r2SCAN predicts that Ti2Pt2GaSb (space group I-42d) has a square root of the c-axis mean-square displacement (MSD) of Sb at 298 K of 0.067 Å and a Sb RMS displacement ⊥ c at 298 K of 0.066 Å.
r2SCAN+rVV10 predicts that kermesite (antimony oxysulfide) has an rms vibrational amplitude of S in the a direction at 298 K of 0.123 Å, a b-axis RMS displacement of S at 298 K of 0.110 Å and a square root of the c-axis mean-square displacement (MSD) of S at 298 K of 0.121 Å.
r2SCAN+rVV10 gives Hf2Se3S (space group P-3m1) a square root of the c-axis mean-square displacement (MSD) of Hf at 298 K of 0.120 Å, a Hf RMS displacement ⊥ c at 298 K of 0.080 Å, a square root of the c-axis mean-square displacement (MSD) of Se at 298 K of 0.098 Å, a Se RMS displacement ⊥ c at 298 K of 0.088 Å, a square root of the c-axis mean-square displacement (MSD) of S at 298 K of 0.102 Å and a S RMS displacement ⊥ c at 298 K of 0.087 Å.
r2SCAN gives perovskite bismuth indate (space group #33) an rms vibrational amplitude of Bi in the a direction at 298 K of 0.079 Å, a b-axis RMS displacement of Bi at 298 K of 0.081 Å, a square root of the c-axis mean-square displacement (MSD) of Bi at 298 K of 0.085 Å, an rms vibrational amplitude of In in the a direction at 298 K of 0.070 Å, a b-axis RMS displacement of In at 298 K of 0.070 Å and a square root of the c-axis mean-square displacement (MSD) of In at 298 K of 0.075 Å.
r2SCAN+rVV10 gives BeSnSb2 (space group #122) a square root of the c-axis mean-square displacement (MSD) of Be at 298 K of 0.107 Å, a Be RMS displacement ⊥ c at 298 K of 0.110 Å, a square root of the c-axis mean-square displacement (MSD) of Sn at 298 K of 0.103 Å, a Sn RMS displacement ⊥ c at 298 K of 0.100 Å, a square root of the c-axis mean-square displacement (MSD) of Sb at 298 K of 0.097 Å and a Sb RMS displacement ⊥ c at 298 K of 0.098 Å.
r2SCAN gives LaAg2O4 (space group C2/c) an rms vibrational amplitude of O in the a direction at 298 K of 0.093 Å, a b-axis RMS displacement of O at 298 K of 0.079 Å and a square root of the c-axis mean-square displacement (MSD) of O at 298 K of 0.091 Å.
r2SCAN predicts that TbCr4Al8 (space group #139) has a square root of the c-axis mean-square displacement (MSD) of Tb at 298 K of 0.074 Å, a Tb RMS displacement ⊥ c at 298 K of 0.073 Å, a square root of the c-axis mean-square displacement (MSD) of Cr at 298 K of 0.067 Å, a Cr RMS displacement ⊥ c at 298 K of 0.066 Å, a square root of the c-axis mean-square displacement (MSD) of Al at 298 K of 0.083 Å and an Al RMS displacement ⊥ c at 298 K of 0.076 Å.
r2SCAN+rVV10 predicts that Ba2SrSb2 (space group P-3m1) has a square root of the c-axis mean-square displacement (MSD) of Ba at 298 K of 0.138 Å, a Ba RMS displacement ⊥ c at 298 K of 0.127 Å, a square root of the c-axis mean-square displacement (MSD) of Sr at 298 K of 0.149 Å, a Sr RMS displacement ⊥ c at 298 K of 0.152 Å, a square root of the c-axis mean-square displacement (MSD) of Sb at 298 K of 0.120 Å and a Sb RMS displacement ⊥ c at 298 K of 0.123 Å.
r2SCAN predicts that Li3GaSiO5 (space group #33) has an rms vibrational amplitude of Si in the a direction at 298 K of 0.068 Å, a b-axis RMS displacement of Si at 298 K of 0.068 Å, a square root of the c-axis mean-square displacement (MSD) of Si at 298 K of 0.064 Å, an rms vibrational amplitude of O in the a direction at 298 K of 0.082 Å, a b-axis RMS displacement of O at 298 K of 0.082 Å and a square root of the c-axis mean-square displacement (MSD) of O at 298 K of 0.082 Å.
r2SCAN predicts that V2Cr2C3 (space group #12) has an rms vibrational amplitude of V in the a direction at 298 K of 0.052 Å, a b-axis RMS displacement of V at 298 K of 0.053 Å, a square root of the c-axis mean-square displacement (MSD) of V at 298 K of 0.057 Å, an rms vibrational amplitude of Cr in the a direction at 298 K of 0.066 Å, a b-axis RMS displacement of Cr at 298 K of 0.056 Å and a square root of the c-axis mean-square displacement (MSD) of Cr at 298 K of 0.056 Å.
r2SCAN predicts that nickelphosphide (trinickel phosphide) has a square root of the c-axis mean-square displacement (MSD) of Ni at 298 K of 0.076 Å, a Ni RMS displacement ⊥ c at 298 K of 0.078 Å, a square root of the c-axis mean-square displacement (MSD) of P at 298 K of 0.069 Å and a P RMS displacement ⊥ c at 298 K of 0.069 Å.
r2SCAN gives YGe (space group Pnma) an rms vibrational amplitude of Y in the a direction at 298 K of 0.074 Å, a b-axis RMS displacement of Y at 298 K of 0.075 Å, a square root of the c-axis mean-square displacement (MSD) of Y at 298 K of 0.073 Å, an rms vibrational amplitude of Ge in the a direction at 298 K of 0.077 Å, a b-axis RMS displacement of Ge at 298 K of 0.079 Å and a square root of the c-axis mean-square displacement (MSD) of Ge at 298 K of 0.083 Å.
r2SCAN predicts that Rb6Si2O7 (space group #14) has an rms vibrational amplitude of Rb in the a direction at 298 K of 0.127 Å, a b-axis RMS displacement of Rb at 298 K of 0.124 Å, a square root of the c-axis mean-square displacement (MSD) of Rb at 298 K of 0.133 Å, an rms vibrational amplitude of Si in the a direction at 298 K of 0.096 Å, a b-axis RMS displacement of Si at 298 K of 0.086 Å and a square root of the c-axis mean-square displacement (MSD) of Si at 298 K of 0.094 Å.
r2SCAN+U gives α-manganese orthosilicate an rms vibrational amplitude of Mn in the a direction at 298 K of 0.091 Å, a b-axis RMS displacement of Mn at 298 K of 0.082 Å, a square root of the c-axis mean-square displacement (MSD) of Mn at 298 K of 0.081 Å, an rms vibrational amplitude of Si in the a direction at 298 K of 0.072 Å, a b-axis RMS displacement of Si at 298 K of 0.071 Å and a square root of the c-axis mean-square displacement (MSD) of Si at 298 K of 0.059 Å.
r2SCAN predicts that dihafnium silicide (space group #140) has a square root of the c-axis mean-square displacement (MSD) of Hf at 298 K of 0.058 Å, a Hf RMS displacement ⊥ c at 298 K of 0.057 Å, a square root of the c-axis mean-square displacement (MSD) of Si at 298 K of 0.064 Å and a Si RMS displacement ⊥ c at 298 K of 0.062 Å.
r2SCAN+U gives AgMnO2 (space group #12) an rms vibrational amplitude of O in the a direction at 298 K of 0.095 Å, a b-axis RMS displacement of O at 298 K of 0.076 Å and a square root of the c-axis mean-square displacement (MSD) of O at 298 K of 0.089 Å.
r2SCAN gives V3GeC (space group #63) an rms vibrational amplitude of C in the a direction at 298 K of 0.062 Å, a b-axis RMS displacement of C at 298 K of 0.066 Å and a square root of the c-axis mean-square displacement (MSD) of C at 298 K of 0.063 Å.
r2SCAN predicts that copper(III) oxide (space group #65) has an rms vibrational amplitude of Cu in the a direction at 298 K of 0.084 Å, a b-axis RMS displacement of Cu at 298 K of 0.065 Å, a square root of the c-axis mean-square displacement (MSD) of Cu at 298 K of 0.066 Å, an rms vibrational amplitude of O in the a direction at 298 K of 0.093 Å, a b-axis RMS displacement of O at 298 K of 0.079 Å and a square root of the c-axis mean-square displacement (MSD) of O at 298 K of 0.080 Å.
r2SCAN+U predicts that Ga2VMoO6 (space group C2/c) has an rms vibrational amplitude of Mo in the a direction at 298 K of 0.065 Å, a b-axis RMS displacement of Mo at 298 K of 0.064 Å, a square root of the c-axis mean-square displacement (MSD) of Mo at 298 K of 0.068 Å, an rms vibrational amplitude of O in the a direction at 298 K of 0.086 Å, a b-axis RMS displacement of O at 298 K of 0.086 Å and a square root of the c-axis mean-square displacement (MSD) of O at 298 K of 0.082 Å.
r2SCAN+rVV10 gives C13H14Cl2CoN2 (space group #44) an rms vibrational amplitude of N in the a direction at 298 K of 0.201 Å, a b-axis RMS displacement of N at 298 K of 0.132 Å, a square root of the c-axis mean-square displacement (MSD) of N at 298 K of 0.136 Å, an rms vibrational amplitude of H in the a direction at 298 K of 0.214 Å, a b-axis RMS displacement of H at 298 K of 0.211 Å and a square root of the c-axis mean-square displacement (MSD) of H at 298 K of 0.245 Å.
r2SCAN+rVV10 gives β-magnesium chloride (space group #164) a square root of the c-axis mean-square displacement (MSD) of Mg at 298 K of 0.150 Å, a Mg RMS displacement ⊥ c at 298 K of 0.106 Å, a square root of the c-axis mean-square displacement (MSD) of Cl at 298 K of 0.129 Å and a Cl RMS displacement ⊥ c at 298 K of 0.113 Å.
r2SCAN+U predicts that La2MgMnO6 (space group #148) has a square root of the c-axis mean-square displacement (MSD) of La at 298 K of 0.076 Å, a La RMS displacement ⊥ c at 298 K of 0.074 Å, a square root of the c-axis mean-square displacement (MSD) of Mg at 298 K of 0.067 Å, a Mg RMS displacement ⊥ c at 298 K of 0.068 Å, a square root of the c-axis mean-square displacement (MSD) of Mn at 298 K of 0.056 Å and a Mn RMS displacement ⊥ c at 298 K of 0.056 Å.
r2SCAN gives IrSe2F (space group C2/m) an rms vibrational amplitude of F in the a direction at 298 K of 0.122 Å, a b-axis RMS displacement of F at 298 K of 0.099 Å and a square root of the c-axis mean-square displacement (MSD) of F at 298 K of 0.107 Å.
r2SCAN predicts that RbAuO (space group #139) has a square root of the c-axis mean-square displacement (MSD) of Rb at 298 K of 0.133 Å, a Rb RMS displacement ⊥ c at 298 K of 0.140 Å, a square root of the c-axis mean-square displacement (MSD) of Au at 298 K of 0.130 Å, an Au RMS displacement ⊥ c at 298 K of 0.113 Å, a square root of the c-axis mean-square displacement (MSD) of O at 298 K of 0.150 Å and an O RMS displacement ⊥ c at 298 K of 0.120 Å.
r2SCAN+rVV10 predicts that Rb2MgTe2 (space group #72) has an rms vibrational amplitude of Rb in the a direction at 298 K of 0.183 Å, a b-axis RMS displacement of Rb at 298 K of 0.176 Å, a square root of the c-axis mean-square displacement (MSD) of Rb at 298 K of 0.173 Å, an rms vibrational amplitude of Mg in the a direction at 298 K of 0.149 Å, a b-axis RMS displacement of Mg at 298 K of 0.153 Å and a square root of the c-axis mean-square displacement (MSD) of Mg at 298 K of 0.134 Å.
r2SCAN gives Ba2CuO2Se (space group #123) a square root of the c-axis mean-square displacement (MSD) of Ba at 298 K of 0.086 Å, a Ba RMS displacement ⊥ c at 298 K of 0.086 Å, a square root of the c-axis mean-square displacement (MSD) of Cu at 298 K of 0.093 Å, a Cu RMS displacement ⊥ c at 298 K of 0.071 Å, a square root of the c-axis mean-square displacement (MSD) of O at 298 K of 0.106 Å and an O RMS displacement ⊥ c at 298 K of 0.085 Å.
r2SCAN predicts that lead bromocarbonate (space group #127) has a square root of the c-axis mean-square displacement (MSD) of Pb at 298 K of 0.138 Å, a Pb RMS displacement ⊥ c at 298 K of 0.162 Å, a square root of the c-axis mean-square displacement (MSD) of C at 298 K of 0.107 Å, a C RMS displacement ⊥ c at 298 K of 0.112 Å, a square root of the c-axis mean-square displacement (MSD) of O at 298 K of 0.125 Å and an O RMS displacement ⊥ c at 298 K of 0.142 Å.
r2SCAN+rVV10 gives WMoSe3S (space group P3m1) a square root of the c-axis mean-square displacement (MSD) of W at 298 K of 0.064 Å, a W RMS displacement ⊥ c at 298 K of 0.063 Å, a square root of the c-axis mean-square displacement (MSD) of Mo at 298 K of 0.065 Å, a Mo RMS displacement ⊥ c at 298 K of 0.065 Å, a square root of the c-axis mean-square displacement (MSD) of Se at 298 K of 0.070 Å and a Se RMS displacement ⊥ c at 298 K of 0.074 Å.
r2SCAN+U gives lithium manganate(V) (space group #31) an rms vibrational amplitude of Li in the a direction at 298 K of 0.108 Å, a b-axis RMS displacement of Li at 298 K of 0.109 Å, a square root of the c-axis mean-square displacement (MSD) of Li at 298 K of 0.119 Å, an rms vibrational amplitude of Mn in the a direction at 298 K of 0.076 Å, a b-axis RMS displacement of Mn at 298 K of 0.076 Å and a square root of the c-axis mean-square displacement (MSD) of Mn at 298 K of 0.083 Å.
r2SCAN+rVV10 predicts that Fe4TeSe3 (space group Amm2) has an rms vibrational amplitude of Se in the a direction at 298 K of 0.112 Å, a b-axis RMS displacement of Se at 298 K of 0.112 Å and a square root of the c-axis mean-square displacement (MSD) of Se at 298 K of 0.119 Å.
r2SCAN predicts that La2Ni2In (space group #127) has a square root of the c-axis mean-square displacement (MSD) of La at 298 K of 0.101 Å, a La RMS displacement ⊥ c at 298 K of 0.105 Å, a square root of the c-axis mean-square displacement (MSD) of Ni at 298 K of 0.123 Å, a Ni RMS displacement ⊥ c at 298 K of 0.157 Å, a square root of the c-axis mean-square displacement (MSD) of In at 298 K of 0.125 Å and an In RMS displacement ⊥ c at 298 K of 0.114 Å.
r2SCAN predicts that thallium periodate (space group #88) has a square root of the c-axis mean-square displacement (MSD) of Tl at 298 K of 0.158 Å, a Tl RMS displacement ⊥ c at 298 K of 0.171 Å, a square root of the c-axis mean-square displacement (MSD) of I at 298 K of 0.140 Å, an I RMS displacement ⊥ c at 298 K of 0.140 Å, a square root of the c-axis mean-square displacement (MSD) of O at 298 K of 0.173 Å and an O RMS displacement ⊥ c at 298 K of 0.177 Å.